compound	space group	case	functional	remark	γ_surf [J/m^2]
Mg3LaY2Ir3(010) surface	Amm2, no. 38	t_film = 6.3 Å	mBEEF	doubtful: it includes the strain energy of another functional's geometry	1.32
Cr2InCl6(10-11) surface	P-31m, no. 162	t_film = 12.7 Å	DFT-PBEsol	-	0.10
Ni3Ge	Pmmn	(001) surface, 8.6 Å film	PET-OMat-S (machine-learned potential)	-	1.48
Ti2NbSb(110) surface	P4/mmm, no. 123	t_film = 9.7 Å	DFT-PBEsol	-	1.54